Relaxed structures from a DFT study of these cases:
- an N vacancy with added O near the interface of Si3N4 on the polar faces of GaN
- an N vacancy near the interface of Si3N4 on the polar faces of GaN

They can include metastable forms and reference structures, such as a clean host or a free molecule. Learned potentials proposed many of the starting structures, and made any amorphous part.

A periodic cell (Ga75H21N145OSi50, net moment 1 μB), relaxed in HSE06:
292
Lattice="11.4786 0 0 -0.4415 11.4701 0 -0.2932 -0.2245 23.9293" pbc="T T T"
H 7.199 10.318 0.021
N 10.16 1.229 0.443
N 0.029 6.625 0.539
N 9.184 4.402 0.685
N 6.989 1.968 0.807
N 3.838 2.714 0.839
N 0.762 3.563 0.834
N 6.13 4.982 0.759
N 2.162 8.86 0.83
N 10.533 9.635 0.78
N 4.305 11.09 0.783
N 1.682 0.433 0.851
N 3.053 5.779 0.871
N 8.3 7.358 0.92
N 5.258 8.079 0.89
N 7.407 10.405 1.003
Ga 8.733 2.502 1.25
Ga 10.129 7.84 1.344
Ga 9.222 10.97 1.308
Ga 0.4 1.68 1.36
Ga 5.689 3.177 1.408
Ga 10.95 4.873 1.412
Ga 4.749 6.263 1.412
Ga 1.78 7.032 1.363
Ga 0.834 10.184 1.385
Ga 6.526 0.279 1.455
Ga 3.371 0.902 1.452
Ga 2.581 4.088 1.46
Ga 7.843 5.563 1.452
Ga 3.911 9.338 1.491
Ga 6.992 8.616 1.553
N 0.343 1.753 3.33
N 8.783 2.518 3.262
N 10.956 4.841 3.329
N 1.682 7.098 3.343
N 10.093 7.852 3.303
N 9.204 10.946 3.285
N 6.521 0.208 3.4
N 3.465 0.958 3.399
N 5.644 3.272 3.364
N 2.56 4.013 3.4
N 7.863 5.557 3.371
N 4.805 6.326 3.381
N 3.899 9.371 3.406
N 0.802 10.13 3.355
N 6.988 8.62 3.454
Ga 1.669 0.461 3.972
Ga 10.075 1.248 3.974
Ga 7 2.008 3.955
Ga 3.89 2.747 4.02
Ga 0.792 3.523 3.987
Ga 9.2 4.279 3.976
Ga 6.091 5.041 4.018
Ga 3.014 5.817 3.978
Ga -0.062 6.61 4.006
Ga 8.336 7.342 4.007
Ga 2.111 8.869 4.013
Ga 10.515 9.655 3.962
Ga 7.44 10.434 3.997
Ga 4.332 11.165 4.048
Ga 5.217 8.091 4.055
N 1.668 0.477 5.94
N 10.066 1.245 5.929
N 6.987 2.005 5.924
N 0.793 3.537 5.937
N 9.197 4.294 5.926
N 3.006 5.824 5.943
N -0.08 6.598 5.948
N 8.317 7.356 5.944
N 10.502 9.661 5.917
N 7.426 10.425 5.943
N 3.885 2.765 5.966
N 6.096 5.05 5.959
N 5.207 8.109 5.988
N 2.114 8.889 5.957
N 4.325 11.171 5.986
Ga 6.538 0.225 6.589
Ga 3.433 0.985 6.594
Ga 0.353 1.758 6.585
Ga 8.742 2.513 6.575
Ga 5.654 3.261 6.589
Ga 2.56 4.044 6.593
Ga 10.961 4.809 6.583
Ga 7.864 5.568 6.561
Ga 4.765 6.316 6.603
Ga 1.694 7.103 6.589
Ga 10.079 7.884 6.575
Ga 6.983 8.638 6.572
Ga 3.875 9.387 6.607
Ga 0.787 10.166 6.588
Ga 9.186 10.934 6.576
N 6.52 0.218 8.549
N 3.435 0.995 8.539
N 0.348 1.774 8.542
N 8.731 2.526 8.527
N 5.645 3.26 8.54
N 10.969 4.821 8.535
N 7.854 5.582 8.499
N 1.695 7.116 8.533
N 10.075 7.902 8.514
N 6.97 8.644 8.518
N 3.867 9.379 8.548
N 0.78 10.171 8.548
N 9.166 10.946 8.523
N 2.559 4.05 8.552
N 4.765 6.311 8.553
Ga 9.185 4.324 9.125
Ga -0.075 6.629 9.134
Ga 8.307 7.369 9.118
Ga 5.207 8.105 9.148
Ga 1.673 0.49 9.186
Ga 10.062 1.253 9.162
Ga 6.97 2 9.18
Ga 3.873 2.773 9.207
Ga 0.812 3.545 9.222
Ga 6.106 5.037 9.161
Ga 2.989 5.831 9.21
Ga 2.099 8.897 9.213
Ga 10.485 9.691 9.192
Ga 7.41 10.419 9.174
Ga 4.292 11.167 9.165
N 8.311 7.382 11.037
N 1.674 0.527 11.111
N 10.04 1.27 11.105
N 9.187 4.363 11.054
N 6.121 5.001 11.116
N -0.072 6.672 11.062
N 5.213 8.073 11.094
N 7.379 10.415 11.146
N 4.249 11.12 11.105
N 6.974 1.981 11.153
N 3.874 2.785 11.164
N 0.813 3.578 11.215
N 2.979 5.851 11.165
N 2.088 8.909 11.182
N 10.42 9.738 11.156
Ga 10.952 4.903 11.646
Ga 6.44 0.18 11.715
Ga 8.759 2.583 11.686
Ga 7.856 5.632 11.725
Ga 4.78 6.27 11.72
Ga 10.063 7.923 11.709
Ga 6.977 8.604 11.707
Ga 3.883 9.311 11.736
Ga 3.421 0.977 11.821
Ga 0.336 1.756 11.801
Ga 5.642 3.228 11.764
Ga 1.653 7.132 11.826
Ga 9.094 11.02 11.798
Ga 2.589 4.085 11.92
Ga 0.735 10.242 11.861
H 0.25 1.574 13.349
H 3.59 1.056 13.402
N 8.972 2.944 13.544
N 6.112 0.022 13.563
N 10.828 5.209 13.596
N 8.114 5.769 13.643
N 5.041 6.074 13.616
N 10.014 7.824 13.619
N 7.006 8.269 13.603
N 2.958 4.282 13.81
N 1.412 7.204 13.777
N 4.096 8.616 13.792
N 9.04 -0.016 13.919
N 5.584 3.11 13.887
H 0.02 4.543 14.003
H 6.558 3.373 14.076
Si 9.185 4.563 14.081
Si 8.428 7.412 14.152
Si 5.539 7.573 14.215
H 4.292 9.554 14.168
Si -0.207 6.852 14.277
H 0.486 2.647 14.447
Si 4.565 4.628 14.371
O 1.922 9.731 14.41
H 9.345 10.94 14.422
Si 5.663 1.341 14.62
Si 2.517 8.201 14.624
Si 6.98 11.166 14.617
Si 8.881 1.697 14.697
N 0.589 3.37 15.164
N 7.309 1.362 15.295
Si 2.202 3.897 15.284
Si 0.999 10.54 15.406
N 1.59 0.746 15.524
N 9.243 4.29 15.744
N 10.769 10.566 15.711
N 4.704 0.461 15.927
N 10.153 1.793 15.886
N 3.4 2.732 15.853
N 5.742 7.618 15.93
N 8.504 7.854 15.863
N 6.615 10.162 15.93
N -0.368 6.78 16.029
N 4.715 4.827 16.103
Si 10.651 3.423 16.172
Si -0.057 0.754 16.274
Si 3.076 1.171 16.296
N 2.867 7.917 16.294
H 9.082 5.068 16.369
N 1.965 5.228 16.427
Si 7.074 8.579 16.447
Si 9.827 7.567 16.915
Si 5.308 10.849 16.933
Si 4.557 3.337 17
Si 4.46 7.882 16.973
N 1.34 9.995 17.038
H 6.445 2.05 17.09
Si 3.463 5.389 17.227
Si 0.508 5.729 17.17
Si -0.327 10.167 17.367
N 4.291 9.547 17.543
N 11.086 4.187 17.617
N 5.711 2.348 17.736
Si 2.572 9.103 17.681
H 6.838 6.028 17.847
N 2.618 1.345 17.932
N -0.134 0.298 18.006
N 10.313 8.888 17.971
N 9.425 6.409 18.101
N 6.867 0.106 18.189
N 3.518 3.989 18.217
N 4.141 6.65 18.158
N 7.105 8.754 18.164
H 2.11 0.584 18.352
N 0.63 6.725 18.607
H 8.744 2.126 18.703
Si 7.952 5.97 18.806
Si 2.7 2.713 18.949
Si 7.387 10.346 18.894
N 9.666 2.189 19.122
Si 10.08 3.87 19.055
Si 5.914 1.26 19.167
Si 10.381 0.669 19.427
N 8.375 4.406 19.351
Si 10.591 6.492 19.389
N 2.166 8.795 19.396
N 8.997 10.655 19.514
Si 6.524 8.107 19.734
Si 10.12 9.273 19.667
Si 4.312 6.243 19.867
N 4.995 -0.096 19.965
N 1.329 3.005 19.977
Si 1.629 7.226 19.973
N 3.852 2.262 20.116
N 10.954 4.952 20.081
N 5.456 4.872 20.203
N 2.591 5.825 20.296
N 7.518 6.838 20.254
N 9.917 7.747 20.338
N 4.925 7.904 20.306
N 6.659 9.736 20.329
N 6.425 2.452 20.381
Si 7.13 4.023 20.45
N 2.16 0.293 20.513
Si 1.146 4.629 20.625
N -0.003 9.868 20.597
Si 1.745 10.035 20.605
Si 3.792 0.707 20.809
Si 4.922 3.331 20.774
Si 4.804 9.718 20.823
N 11.009 0.917 21.142
Si 1.15 1.577 21.059
H -0.355 10.693 21.098
Si 8.707 7.346 21.48
H 0.173 8.198 21.512
N 0.714 7.337 21.567
N 3.163 9.872 21.696
Si 7.284 10.075 21.926
N 8.387 0.261 22.152
N 7.373 4.286 22.183
N 0.783 4.809 22.329
N 8.217 8.721 22.325
N 4.525 3.616 22.42
N 9.556 6.002 22.364
N 5.553 10.139 22.415
H 7.583 0.803 22.484
N 4.089 0.928 22.481
Si 9.819 1.243 22.51
N 1.685 2.285 22.542
N 10.128 3.016 22.523
H 5.494 6.106 22.558
Si -0.159 6.213 22.652
Si 8.977 4.378 22.844
Si 5.792 4.71 22.939
Si 0.384 3.333 23.044
Si 4.072 10.822 22.969
Si 3.433 2.393 23.051
H 1.928 8.635 23.74
H 10.168 9.392 23.691
H 7.955 7.296 23.842
H 5.002 7.908 23.802

A periodic cell (Ga75H21N145OSi50, net moment 1 μB), relaxed in HSE06:
292
Lattice="11.4786 0 0 -0.4415 11.4701 0 -0.2932 -0.2245 23.9293" pbc="T T T"
H 7.207 10.315 0.022
N 10.159 1.228 0.444
N 0.028 6.625 0.539
N 9.183 4.401 0.685
N 6.989 1.967 0.808
N 3.837 2.713 0.841
N 0.761 3.562 0.834
N 6.128 4.98 0.761
N 2.162 8.858 0.83
N 10.533 9.635 0.781
N 4.304 11.089 0.783
N 1.683 0.432 0.853
N 3.054 5.777 0.872
N 8.3 7.356 0.922
N 5.259 8.078 0.891
N 7.408 10.404 1.005
Ga 8.733 2.5 1.252
Ga 10.129 7.839 1.344
Ga 9.223 10.969 1.31
Ga 0.401 1.679 1.36
Ga 5.689 3.174 1.411
Ga 10.95 4.872 1.413
Ga 4.748 6.262 1.414
Ga 1.78 7.03 1.362
Ga 0.835 10.182 1.386
Ga 6.526 0.276 1.455
Ga 3.371 0.901 1.455
Ga 2.58 4.086 1.463
Ga 7.843 5.561 1.453
Ga 3.912 9.337 1.491
Ga 6.992 8.615 1.553
N 0.346 1.75 3.332
N 8.785 2.514 3.264
N 10.958 4.838 3.33
N 1.685 7.095 3.343
N 10.096 7.849 3.303
N 9.207 10.943 3.288
N 6.523 0.205 3.401
N 3.468 0.955 3.402
N 5.646 3.268 3.368
N 2.563 4.009 3.402
N 7.865 5.553 3.372
N 4.807 6.322 3.382
N 3.901 9.369 3.406
N 0.805 10.128 3.356
N 6.991 8.618 3.455
Ga 1.673 0.458 3.976
Ga 10.078 1.246 3.976
Ga 7.002 2.004 3.958
Ga 3.892 2.743 4.025
Ga 0.795 3.52 3.989
Ga 9.202 4.276 3.977
Ga 6.093 5.037 4.019
Ga 3.015 5.814 3.979
Ga -0.059 6.607 4.005
Ga 8.338 7.339 4.005
Ga 2.113 8.866 4.014
Ga 10.518 9.652 3.962
Ga 7.441 10.432 3.999
Ga 5.218 8.088 4.056
Ga 4.334 11.162 4.051
N 1.676 0.473 5.945
N 10.072 1.241 5.932
N 6.991 1.997 5.93
N 0.799 3.532 5.94
N 9.202 4.288 5.927
N 3.009 5.819 5.943
N -0.074 6.592 5.946
N 8.322 7.351 5.942
N 10.508 9.656 5.918
N 7.429 10.423 5.947
N 3.889 2.758 5.973
N 6.1 5.043 5.96
N 5.21 8.104 5.987
N 2.119 8.884 5.957
N 4.33 11.167 5.99
Ga 6.54 0.219 6.597
Ga 3.44 0.977 6.605
Ga 0.361 1.753 6.589
Ga 8.746 2.508 6.577
Ga 5.658 3.256 6.592
Ga 2.565 4.041 6.598
Ga 10.967 4.805 6.584
Ga 7.868 5.563 6.559
Ga 4.768 6.311 6.602
Ga 1.7 7.098 6.592
Ga 10.084 7.878 6.572
Ga 6.987 8.632 6.569
Ga 3.879 9.381 6.61
Ga 0.794 10.161 6.591
Ga 9.192 10.929 6.575
N 0.359 1.768 8.548
N 8.736 2.52 8.532
N 5.651 3.252 8.546
N 10.977 4.815 8.535
N 7.86 5.576 8.495
N 4.77 6.303 8.548
N 1.703 7.111 8.533
N 10.082 7.894 8.508
N 6.976 8.637 8.512
N 3.873 9.372 8.548
N 0.79 10.167 8.549
N 9.175 10.941 8.523
N 6.521 0.21 8.566
N 3.447 0.983 8.555
N 2.567 4.044 8.558
Ga 9.193 4.324 9.122
Ga -0.066 6.625 9.136
Ga 8.314 7.363 9.114
Ga 1.681 0.483 9.196
Ga 10.072 1.248 9.158
Ga 6.977 1.995 9.179
Ga 3.878 2.767 9.211
Ga 0.819 3.542 9.227
Ga 6.11 5.035 9.158
Ga 2.997 5.829 9.218
Ga 5.211 8.097 9.151
Ga 2.109 8.89 9.225
Ga 10.496 9.679 9.183
Ga 7.42 10.406 9.163
Ga 4.292 11.143 9.192
N 9.196 4.361 11.049
N 8.318 7.377 11.03
N 1.689 0.523 11.127
N 10.052 1.265 11.103
N 6.13 4.989 11.108
N -0.067 6.668 11.06
N 5.228 8.058 11.078
N 10.432 9.725 11.143
N 7.392 10.408 11.146
N 4.264 11.086 11.148
N 6.983 1.973 11.174
N 3.881 2.777 11.173
N 0.821 3.574 11.221
N 2.988 5.85 11.171
N 2.09 8.905 11.178
Ga 10.961 4.905 11.649
Ga 6.46 0.175 11.654
Ga 8.78 2.587 11.679
Ga 7.858 5.629 11.722
Ga 4.791 6.269 11.739
Ga 10.068 7.915 11.71
Ga 6.978 8.587 11.703
Ga 3.437 0.969 11.823
Ga 0.348 1.753 11.807
Ga 5.646 3.233 11.761
Ga 1.657 7.133 11.846
Ga 3.877 9.237 11.836
Ga 9.117 11.004 11.764
Ga 2.596 4.09 11.925
Ga 0.747 10.225 11.866
H 3.678 1.067 13.416
H 0.244 1.573 13.354
N 8.989 2.955 13.533
N 6.081 -0.022 13.602
N 10.833 5.224 13.596
N 8.121 5.776 13.632
N 5.13 6.039 13.613
N 9.998 7.84 13.619
N 6.991 8.294 13.601
N 4.065 8.547 13.705
H 4.936 10.706 13.659
N 2.973 4.291 13.814
N 1.398 7.238 13.778
N 9.039 -0.014 13.929
N 5.588 3.099 13.903
H 0.029 4.566 14.004
H 6.563 3.367 14.08
Si 9.195 4.58 14.075
Si 8.408 7.423 14.145
Si 5.472 7.618 14.18
Si -0.207 6.88 14.275
H 0.487 2.655 14.444
Si 4.581 4.646 14.374
O 1.909 9.764 14.381
H 9.359 10.934 14.405
Si 2.579 8.249 14.56
Si 5.624 1.391 14.675
Si 8.902 1.707 14.673
Si 7.021 11.153 14.675
N 7.303 1.359 15.215
N 0.592 3.375 15.162
Si 2.205 3.907 15.281
Si 0.99 10.541 15.395
N 1.58 0.752 15.523
N 9.238 4.293 15.737
N 10.756 10.576 15.705
N 4.703 0.468 15.935
N 10.148 1.801 15.881
N 3.405 2.73 15.851
N 5.721 7.629 15.91
N 8.49 7.851 15.862
N -0.38 6.785 16.028
N 6.614 10.164 15.957
N 4.71 4.83 16.109
Si 10.651 3.433 16.168
Si -0.063 0.759 16.273
Si 3.057 1.176 16.301
N 2.862 7.937 16.268
H 9.076 5.071 16.361
N 1.96 5.233 16.424
Si 7.055 8.558 16.447
Si 9.815 7.569 16.911
Si 4.548 3.347 17.006
Si 4.443 7.894 16.951
N 1.327 10.002 17.03
Si 5.293 10.842 16.953
H 6.457 2.078 17.117
Si 3.456 5.402 17.224
Si 0.502 5.74 17.162
Si -0.338 10.171 17.359
N 11.082 4.193 17.614
N 4.279 9.554 17.553
N 5.704 2.359 17.742
Si 2.557 9.098 17.66
H 6.83 6.031 17.847
N 2.608 1.351 17.935
N -0.143 0.303 18.003
N 10.301 8.893 17.965
N 9.417 6.412 18.101
N 6.859 0.114 18.191
N 3.506 3.997 18.217
N 4.129 6.664 18.152
N 7.093 8.752 18.165
H 2.094 0.593 18.355
N 0.623 6.731 18.603
H 8.714 2.138 18.771
Si 7.945 5.973 18.806
Si 7.38 10.346 18.893
Si 2.694 2.719 18.952
Si 10.075 3.875 19.05
N 9.662 2.196 19.122
Si 5.903 1.264 19.176
N 8.369 4.408 19.35
Si 10.375 0.672 19.425
Si 10.585 6.496 19.386
N 2.157 8.799 19.387
N 8.989 10.659 19.511
Si 6.516 8.107 19.735
Si 10.113 9.276 19.662
Si 4.303 6.25 19.861
N 4.991 -0.094 19.966
N 1.326 3.009 19.981
Si 1.622 7.232 19.967
N 3.856 2.261 20.109
N 10.948 4.957 20.078
N 5.449 4.876 20.201
N 2.583 5.83 20.293
N 7.512 6.839 20.255
N 9.91 7.751 20.336
N 4.917 7.905 20.308
N 6.653 9.737 20.328
N 6.423 2.457 20.384
N 2.154 0.296 20.51
Si 7.124 4.031 20.451
Si 1.141 4.635 20.624
N -0.01 9.872 20.59
Si 1.739 10.036 20.596
Si 3.786 0.707 20.809
Si 4.918 3.336 20.775
Si 4.797 9.717 20.823
N 11.004 0.917 21.142
Si 1.144 1.579 21.061
H -0.362 10.694 21.095
Si 8.702 7.349 21.479
H 0.165 8.201 21.51
N 0.708 7.34 21.565
N 3.156 9.875 21.691
Si 7.278 10.076 21.925
N 8.382 0.263 22.153
N 7.369 4.291 22.185
N 0.778 4.811 22.328
N 8.211 8.723 22.325
N 4.52 3.617 22.421
N 9.552 6.004 22.364
N 5.546 10.14 22.414
H 7.579 0.805 22.487
N 4.083 0.929 22.481
Si 9.815 1.244 22.511
N 1.681 2.285 22.543
N 10.125 3.017 22.525
H 5.488 6.106 22.561
Si -0.163 6.215 22.651
Si 8.974 4.38 22.844
Si 5.788 4.711 22.942
Si 0.381 3.335 23.045
Si 4.066 10.822 22.968
Si 3.429 2.393 23.053
H 1.928 8.635 23.74
H 10.169 9.393 23.692
H 7.955 7.293 23.843
H 5.003 7.905 23.804

A periodic cell (Ga75H21N145OSi50, charge -1), relaxed in HSE06:
292
Lattice="11.4786 0 0 -0.4415 11.4701 0 -0.2932 -0.2245 23.9293" pbc="T T T"
H 7.192 10.331 0.022
N 10.165 1.225 0.439
N 0.034 6.621 0.544
N 9.193 4.401 0.676
N 6.133 4.981 0.746
N 6.994 1.969 0.821
N 3.843 2.713 0.836
N 0.765 3.557 0.835
N 2.164 8.86 0.837
N 10.536 9.634 0.786
N 4.316 11.087 0.785
N 1.686 0.432 0.871
N 3.055 5.78 0.884
N 8.303 7.36 0.916
N 5.261 8.08 0.894
N 7.41 10.407 1.005
Ga 8.744 2.499 1.237
Ga 10.132 7.838 1.343
Ga 9.225 10.974 1.305
Ga 3.38 0.902 1.45
Ga 0.398 1.678 1.36
Ga 5.691 3.181 1.403
Ga 10.956 4.873 1.408
Ga 7.847 5.562 1.439
Ga 4.755 6.261 1.407
Ga 1.779 7.033 1.367
Ga 0.835 10.182 1.391
Ga 6.529 0.278 1.46
Ga 2.582 4.083 1.457
Ga 3.914 9.34 1.494
Ga 6.996 8.618 1.552
N 0.34 1.758 3.337
N 8.783 2.524 3.263
N 10.955 4.849 3.331
N 10.091 7.858 3.309
N 9.202 10.951 3.29
N 6.518 0.213 3.409
N 3.464 0.964 3.404
N 5.64 3.281 3.366
N 2.557 4.019 3.404
N 7.861 5.565 3.366
N 4.803 6.333 3.383
N 1.679 7.105 3.352
N 3.895 9.378 3.413
N 0.798 10.134 3.365
N 6.985 8.626 3.458
Ga 1.667 0.467 3.976
Ga 10.071 1.254 3.978
Ga 6.998 2.017 3.952
Ga 3.887 2.754 4.023
Ga 0.789 3.53 3.99
Ga 9.197 4.287 3.974
Ga 6.089 5.049 4.019
Ga 3.011 5.825 3.981
Ga -0.065 6.618 4.014
Ga 8.333 7.349 4.011
Ga 2.107 8.876 4.024
Ga 10.51 9.661 3.97
Ga 7.438 10.44 4.002
Ga 5.213 8.099 4.062
Ga 4.328 11.171 4.057
N 1.659 0.489 5.948
N 10.057 1.255 5.937
N 6.977 2.017 5.925
N 0.784 3.551 5.944
N 9.189 4.309 5.927
N 10.495 9.674 5.927
N 3.876 2.778 5.972
N 6.087 5.065 5.963
N 2.995 5.842 5.952
N -0.087 6.616 5.961
N 8.311 7.37 5.953
N 5.195 8.124 5.998
N 2.104 8.904 5.969
N 7.418 10.436 5.952
N 4.314 11.182 5.998
Ga 6.529 0.237 6.595
Ga 3.421 0.998 6.606
Ga 0.344 1.771 6.593
Ga 8.732 2.527 6.577
Ga 5.646 3.276 6.593
Ga 2.551 4.061 6.6
Ga 10.952 4.826 6.59
Ga 7.855 5.582 6.568
Ga 4.755 6.331 6.615
Ga 1.687 7.123 6.613
Ga 10.071 7.902 6.595
Ga 6.971 8.65 6.584
Ga 3.861 9.399 6.629
Ga 0.777 10.179 6.607
Ga 9.178 10.944 6.591
N 8.715 2.546 8.527
N 5.631 3.279 8.542
N 10.956 4.848 8.54
N 7.84 5.601 8.504
N 10.062 7.932 8.538
N 6.949 8.659 8.529
N 9.153 10.957 8.539
N 6.503 0.234 8.554
N 3.415 1.013 8.551
N 0.332 1.795 8.55
N 2.546 4.076 8.558
N 4.751 6.33 8.566
N 1.685 7.153 8.561
N 3.841 9.395 8.571
N 0.763 10.193 8.568
Ga 9.173 4.344 9.131
Ga 8.292 7.388 9.133
Ga 1.652 0.509 9.21
Ga 10.041 1.271 9.167
Ga 6.954 2.016 9.185
Ga 3.859 2.795 9.213
Ga 0.797 3.57 9.225
Ga 6.091 5.055 9.174
Ga 2.972 5.856 9.233
Ga -0.086 6.655 9.156
Ga 5.185 8.125 9.174
Ga 10.478 9.719 9.24
Ga 7.392 10.434 9.187
Ga 4.274 11.183 9.182
Ga 2.074 8.937 9.277
N 8.296 7.405 11.048
N 1.637 0.555 11.13
N 10.008 1.288 11.101
N 9.175 4.385 11.055
N 6.105 5.017 11.125
N -0.08 6.704 11.079
N 5.181 8.096 11.118
N 4.225 11.139 11.115
N 6.953 1.995 11.15
N 3.855 2.807 11.164
N 0.798 3.61 11.209
N 2.956 5.884 11.186
N 10.418 9.78 11.213
N 7.354 10.427 11.152
N 2.038 8.985 11.262
Ga 6.416 0.196 11.726
Ga 8.734 2.606 11.689
Ga 10.939 4.932 11.659
Ga 7.842 5.649 11.739
Ga 4.762 6.286 11.745
Ga 10.049 7.949 11.729
Ga 6.952 8.617 11.73
Ga 3.396 1.002 11.82
Ga 0.301 1.801 11.786
Ga 5.625 3.238 11.78
Ga 3.858 9.338 11.806
Ga 9.055 11.045 11.826
Ga 2.572 4.107 11.935
Ga 1.64 7.18 11.874
Ga 0.676 10.338 12.003
H 0.157 1.618 13.325
H 3.539 1.038 13.4
N 8.931 2.953 13.543
N 6.085 0.01 13.566
N 10.825 5.217 13.599
N 8.11 5.772 13.649
N 5.028 6.069 13.632
N 10.007 7.828 13.629
N 6.99 8.26 13.615
N 2.955 4.258 13.813
N 1.4 7.277 13.811
N 4.082 8.632 13.837
N 9.013 -0.023 13.906
N 5.571 3.092 13.872
H 0.014 4.549 14.019
H 6.547 3.338 14.072
Si 9.179 4.566 14.092
Si 8.422 7.413 14.165
Si 5.519 7.57 14.241
H 4.296 9.561 14.224
Si -0.206 6.861 14.292
Si 4.56 4.606 14.371
H 9.302 10.925 14.435
H 0.48 2.64 14.453
Si 0.689 10.754 14.48
Si 5.62 1.312 14.648
Si 6.957 11.154 14.62
Si 8.853 1.7 14.697
Si 2.489 8.268 14.722
O 1.979 9.792 14.663
N 0.576 3.387 15.142
N 7.284 1.348 15.295
Si 2.211 3.834 15.292
N 1.506 0.758 15.353
N 10.805 10.509 15.594
N 10.145 1.776 15.842
N 3.376 2.614 15.832
N 9.246 4.281 15.751
N 4.687 0.396 15.934
N 5.74 7.59 15.948
N 8.513 7.837 15.868
N 6.622 10.136 15.926
N -0.351 6.754 16.028
N 4.706 4.739 16.095
Si -0.069 0.693 16.2
Si 10.654 3.397 16.167
Si 2.967 1.017 16.263
H 9.11 5.064 16.376
N 1.99 5.19 16.422
N 2.855 7.917 16.369
Si 7.081 8.554 16.453
Si 9.869 7.586 16.905
Si 5.314 10.81 16.942
Si 4.513 3.234 16.979
Si 4.457 7.851 17.007
H 6.44 2.01 17.085
Si 3.489 5.337 17.229
Si 0.537 5.705 17.164
Si -0.086 10.158 17.242
N 1.547 10.278 17.346
N -0.382 4.167 17.61
N 4.37 9.495 17.605
N 5.703 2.297 17.731
Si 2.62 9.16 17.746
H 6.867 6.017 17.846
N -0.17 0.27 17.895
N 2.538 1.345 17.895
N 10.464 8.9 17.885
N 9.455 6.418 18.09
N 6.896 0.077 18.187
N 3.518 3.937 18.207
N 4.185 6.586 18.164
N 7.151 8.726 18.166
H 2.155 0.522 18.342
N 0.674 6.683 18.613
H 8.773 2.106 18.666
Si 7.988 5.963 18.796
Si 2.681 2.675 18.933
Si 7.426 10.32 18.886
Si 10.102 3.847 19.048
N 9.686 2.167 19.107
Si 5.938 1.224 19.156
Si 10.415 0.635 19.339
N 8.395 4.391 19.339
Si 10.624 6.478 19.376
N 2.258 8.719 19.462
N 9.039 10.621 19.476
Si 10.201 9.267 19.571
Si 6.553 8.086 19.73
Si 4.336 6.215 19.87
N 5.019 -0.117 19.972
N 1.33 2.982 19.986
Si 1.669 7.186 19.987
N 3.848 2.237 20.104
N 10.966 4.935 20.081
N 5.478 4.846 20.204
N 2.618 5.778 20.317
N 7.553 6.822 20.251
N 9.95 7.757 20.294
N 4.961 7.872 20.317
N 6.688 9.716 20.326
N 6.437 2.43 20.369
Si 7.142 4.006 20.431
N 2.185 0.269 20.529
Si 1.162 4.605 20.625
N 0.039 9.846 20.562
Si 1.779 10.004 20.581
Si 3.811 0.688 20.809
Si 4.929 3.303 20.752
Si 4.828 9.693 20.825
N 11.022 0.895 21.116
Si 1.162 1.548 21.054
H -0.329 10.66 21.066
Si 8.749 7.354 21.451
H 0.197 8.179 21.497
N 0.729 7.312 21.575
N 3.195 9.86 21.708
Si 7.313 10.055 21.918
N 8.408 0.245 22.138
N 7.388 4.269 22.172
N 0.794 4.792 22.334
N 8.25 8.706 22.329
H 7.597 0.793 22.44
N 4.536 3.599 22.406
N 9.576 5.998 22.353
N 5.584 10.124 22.421
N 4.115 0.92 22.484
Si 9.839 1.228 22.47
N 1.692 2.262 22.546
N 10.139 3.002 22.518
H 5.506 6.095 22.546
Si -0.145 6.199 22.647
Si 8.991 4.373 22.826
Si 5.802 4.697 22.916
Si 3.443 2.38 23.041
Si 0.394 3.316 23.04
Si 4.097 10.81 22.963
H 1.93 8.638 23.747
H 10.169 9.388 23.697
H 7.966 7.31 23.837
H 5.004 7.914 23.806
